Computed values

We ran r2SCAN on Mg3Ir2PtIn3 intermetallic [#189] and found that its wavelength of the dip in reflectivity is 410 nm and its reflectance at the dip is 37 %.
We ran r2SCAN on Au3In2Ge [Cmc21] and found that its width of the hyperbolic region is 0.00 eV and its avg. Im ε_inter for λ from 800 to 2500 nm is 74.
When C6H15AgF6N3P [#2] is calculated with r2SCAN+rVV10, the average Bader volume per Ag atom is 20.8 Å^3, the average Bader volume per C atom is 7.1 Å^3, the average Bader volume per P atom is 2.2 Å^3, the average Bader volume per N atom is 12.9 Å^3, the average Bader volume per H atom is 5.1 Å^3 and the average Bader volume per F atom is 14.5 Å^3.
When the copper manganese gallium oxide CuMnGaO4 [#91] is calculated with r2SCAN+U, the distance to the convex hull is 41 meV/atom and the volumetric mass density is 5.81 g/cm3.